First-principles data

Calculations on a two-dimensional (2D) nanosheet of ordered ZrS0.5SeTe0.5 with PBEsol (remark: doubtful) yield a work function of 5.12 eV.
With PBEsol, we obtain for a two-dimensional (2D) nanosheet of TiMoSeTe3 (remark: doubtful) a work function of 5.12 eV.
Calculations on a two-dimensional (2D) nanosheet of vanadium(IV) sulfide (VS2) with LDA yield a work function of 6.14 eV.
Calculations on a two-dimensional (2D) nanosheet of Nb3WS4Se4 (+1% in-plane uniaxial strain perpendicular to the shortest lattice vector) with WC (remark: doubtful) yield a work function of 5.60 eV.
Calculations on a two-dimensional (2D) nanosheet of hafnium pentatelluride (HfTe5) with LDA yield a work function of 4.65 eV.
With RPBE, we obtain for a two-dimensional (2D) nanosheet of nickelous oxide (NiO) (+1.2% in-plane uniaxial strain perpendicular to the shortest lattice vector) a work function of 4.44 eV.
Calculations on a two-dimensional (2D) nanosheet of nickel monoselenide (NiSe) (ε_biax = +2% in plane) with revPBE yield a work function of 4.54 eV.
With PBEsol, we obtain for a two-dimensional (2D) nanosheet of PdTaNbS6 (ε_biax = +3% in plane) a work function of 5.68 eV.
With PBEsol, we obtain for a two-dimensional (2D) nanosheet of titanium(III) oxybromide (TiOBr) a work function of 4.82 eV.
Calculations on a two-dimensional (2D) nanosheet of copper monoxide (CuO) (in the SnO lattice) with PBEsol yield a work function of 4.82 eV.
Calculations on a two-dimensional (2D) nanosheet of cobalt ditelluride (CoTe2) (ε_biax = +2% in plane) with MS2 yield a work function of 5.29 eV.
Calculations on a two-dimensional (2D) nanosheet of ordered Zr0.5Ti0.5Te2 (ε_biax = +2.4% in plane) with LDA yield a work function of 5.18 eV.
With PBEsol, we obtain for a sheet of TaS2 a work function of 5.10 eV.
With PBEsol, we obtain for a sheet of MoReSe4 (on the lattice of MoReS4) a work function of 4.29 eV.
With PBEsol, we obtain for a sheet of CuAlAsI (+2.4% biaxial strain in its plane) (remark: doubtful) a work function of 4.39 eV.
With PBEsol, we obtain for a two-dimensional (2D) nanosheet of LuLaTe6 (remark: doubtful) a work function of 5.03 eV.
With LDA, we obtain for a two-dimensional (2D) nanosheet of TaSnS3Se (ε_biax = -1% in plane) a work function of 5.54 eV.
Calculations on a two-dimensional (2D) nanosheet of TaWS4 (ε_biax = -1.5% in plane) with PBEsol yield a work function of 5.83 eV.
With HSE06, we obtain for a two-dimensional (2D) nanosheet of gallium(III) antimonide (GaSb) (remark: doubtful: this k-mesh is coarse for a metal) a work function of 5.30 eV.
With PBE, we obtain for a two-dimensional (2D) nanosheet of ordered MoS0.25Se0.25Te1.5 (ε_biax = +3% in plane) (remark: doubtful) a work function of 4.80 eV.
Calculations on a two-dimensional (2D) nanosheet of ordered Zr0.5Ti1.5Te2P with PBE yield a work function of 4.96 eV.
Calculations on a two-dimensional (2D) nanosheet of TiSSe with HSEsol (remark: doubtful: this k-mesh is coarse for a metal) yield a work function of 5.29 eV.
With PBEsol, we obtain for a sheet of WTe2 (+2% biaxial strain in its plane) a work function of 4.56 eV.
Calculations on a two-dimensional (2D) nanosheet of MoReS2Se2 with rSCAN (remark: doubtful) yield a work function of 4.88 eV.
Calculations on a sheet of HfZrNb2Se8 (on the lattice of HfZrTi2Se8) with PBEsol yield a work function of 5.07 eV.
Calculations on a two-dimensional (2D) nanosheet of ordered HfSnS0.5Se3.5 with PBEsol yield a work function of 5.85 eV.
Calculations on a sheet of VSe2 (+1% uniaxial strain along a shortest lattice vector) with optB88-vdW (remark: not the ground state) yield a work function of 5.22 eV.
With r2SCAN, we obtain for a two-dimensional (2D) nanosheet of ordered NbSe1.5Te0.5 (remark: doubtful) a work function of 5.55 eV.
With r2SCAN, we obtain for a two-dimensional (2D) nanosheet of Nb2MoReSeS7 (ε_biax = -1.5% in plane) (remark: doubtful) a work function of 5.53 eV.
Calculations on a two-dimensional (2D) nanosheet of TaWSe4 (+1% in-plane uniaxial strain perpendicular to the shortest lattice vector) with PBEsol yield a work function of 5.38 eV.
With PBEsol, we obtain for a two-dimensional (2D) nanosheet of carbon (C) (ε_biax = -1.5% in plane) (remark: doubtful) a work function of 4.18 eV.
Calculations on a two-dimensional (2D) nanosheet of Mo3Se4Te2 with LDA (remark: doubtful) yield a work function of 4.82 eV.